Calculated properties

Crystal  Space group  Method  Remark  ΔEf [eV per atom]  experiment
EuPt2CP  Cmcm  PBE+U  -  -0.27  -
Al1 Ga1 Mn2 Pb2  P4mm, No. 99  MACE-MPA-0 (machine-learned potential)  -  0.10  -
BiVS4  P-6m2  PBE+D3(BJ)  -  -0.32  -
Cd1 Hg2 Mg1 S1 Te3  Amm2, No. 38  SCAN  doubtful: it includes the strain energy of another functional's geometry  -0.46  -
H4 In1 Na1  R-3m, No. 166  PET-MAD-S 1.6 (machine-learned potential)  -  0.20  -
O6 Si2 Sn1  C2, No. 5  SevenNet-l3i5 (machine-learned potential)  -  -2.29  -
Na2 Nb1 O6 Ta1  P4/mmm, No. 123  DFT-LDA  -  -2.97  -
Sb10Se3  R-3m  DFT-LDA  doubtful: it includes the strain energy of another functional's geometry  -0.09  -
C2 Ge2 Pb1 Si3  P3m1, No. 156  r2SCAN+rVV10  doubtful: it includes the strain energy of another functional's geometry  0.23  -
Ni3C  R-3c  WC  doubtful: it includes the strain energy of another functional's geometry  0.03  Ni3C (hexagonal, R-3c): formation enthalpy = 36 kJ/mol (298 K)
Li1 Mg14 Ti1  Amm2, No. 38  DFT (PBE)  doubtful: it includes the strain energy of another functional's geometry  0.05  -
Nb1 Ti1  Pmmn, No. 59  WC  -  0.10  -